First-principles data

| Crystal | Space group | System | Method | Remark | Result |
|---|---|---|---|---|---|
| MgBeS2 | I-42d | Li on Mg's site | DD-RSH-CAM | - | transition level above valence band (+1/-1) 1.25 eV; transition level below conduction band (+1/-1) 3.75 eV |
| h-boron nitride | P6_3/mmc | B_N-C_N complex | hybrid DFT (HSE06) | B_N–C_N(-3) may not be converged; shallow levels aren't counted | lowest stable charge -3 e |